Crystal	System	Functional	Remark	top-minus-bottom electron barrier asymmetry at D = 0, expressed as a voltage [V]
MFM capacitor at 0 V (ferroelectric: tetragonal P4mm PbZr₀.₅Ti₀.₅O₃ (001), both electrodes: Al (001))	16 cation planes thick, ending in (Zr,Ti)O2 below and PbO above, ordered alloy, fcc Al strained to fit the film, abrupt single-domain model	TASK on r2SCAN+rVV10 geometries	not checked against measurements; an electrode reconstructed; carriers spilled into the film in r2SCAN+rVV10, so barriers and fields reflect a pinned band edge, not the interface; such voltages were far off in lab checks, mostly with the wrong sign	0.94
Pt(111)/w-AlN(0001)/Pt(111) capacitor in short circuit	8 cation planes thick, fcc Pt strained to fit the film, abrupt single-domain model, with 1/3 H added for each outermost cation at its top interface	RPBE on r2SCAN+rVV10 geometries	not checked against measurements; an electrode reconstructed; such voltages were far off in lab checks, mostly with the wrong sign	-0.11
shorted metal-ferroelectric-metal structure of Pca2_1 Hf₀.₅Zr₀.₅O₂(001) with Mo(110) as top and bottom electrodes	8 cation planes thick, ordered alloy, bcc Mo strained to fit the film, abrupt single-domain model, polarization counted from cubic fluorite, with Nb in place of all the outermost cations and 1/2 O added for each outermost cation at its top interface	TASK on r2SCAN+rVV10 geometries	not checked against measurements; such voltages were far off in lab checks, mostly with the wrong sign	0.45
Mo(110)/w-Al₀.₆₇Sc₀.₃₃N(0001)/Mo(110) capacitor in short circuit	8 cation planes thick, ordered alloy with zigzag chains of the rarer cation, bcc Mo strained to fit the film, abrupt single-domain model, with 1/3 N removed for each outermost cation at its top interface	TASK on r2SCAN+rVV10 geometries	not checked against measurements; such voltages were far off in lab checks, mostly with the wrong sign	-0.38
polar Pca2_1 Hf₀.₅Zr₀.₅O₂(001) slab between the O faces of two RuO₂(100) electrodes shorted together	8 cation planes thick, ordered alloy, rutile RuO2 strained to fit the film, abrupt single-domain model, polarization counted from cubic fluorite, with 1 O removed for each outermost cation at its top interface	PBEsol on r2SCAN+rVV10 geometries	not checked against measurements; an electrode reconstructed; sensitive to spin; such voltages were far off in lab checks, mostly with the wrong sign	-0.38
shorted metal-ferroelectric-metal structure of Pca2_1 Hf₀.₅Zr₀.₅O₂(001) with W(110) as top and bottom electrodes	8 cation planes thick, ordered alloy, bcc W strained to fit the film, abrupt single-domain model, polarization counted from cubic fluorite, with Al in place of all the outermost cations and 1/2 O removed for each outermost cation at its top interface	RPBE on r2SCAN+rVV10 geometries	not checked against measurements; such voltages were far off in lab checks, mostly with the wrong sign	0.27